According to DFT (r2SCAN), Au at the Ti position (AuTi) in anti-CdI2-type Ti2O (25% Au doping) has a unit-cell parameter a of 3.004 Å, a lattice constant c of 5.350 Å, an average distance from the impurity site to the 3 nearest atoms of 2.730 Å and a volume change per atom of 15.15 %.